At the LAK + defect scattering theory level, the rearranged defect originating from N_Al in hexagonal Al₃Ir (P6₃/mmc, #194) (begun on the 2b Al site) (remark: not checked against measurements; the lattice has imaginary phonons in one or more functionals; may not be converged with the cell's size; a host atom left its site as it relaxed; may depend on the cell's size) shows a direction-averaged residual resistivity per atomic percent in the dilute limit of 114 μΩ cm per at.%.